DFT results

Formula	Symmetry	Theory	Result
BaAl2As2	No. 14	HSE06 + spin-orbit coupling	intrinsic charge-carrier density (n_i, 900 K) 1.6e+16 per cm³
CuMn2(PO4)3	No. 2	r2SCAN+U	RMS atomic displacement (P, a axis, 298 K) 0.068 Å; √⟨u_b²⟩ of P at 298 K 0.067 Å; root-mean-square displacement of phosphorus along the c axis at 298 K 0.067 Å; RMS atomic displacement (O, a axis, 298 K) 0.101 Å; √⟨u_b²⟩ of O at 298 K 0.103 Å; root-mean-square displacement of oxygen along the c axis at 298 K 0.102 Å